Simulation summary

Within r²SCAN+D3(BJ), a 2D sheet of VF4 [P2_1/c] (1-layer) is found to have a formation enthalpy of -3.05 eV atom⁻¹.
HfSnSi2O8 [Cm] was studied in PBE, where its volume per atom equals 11.4 Å^3/atom.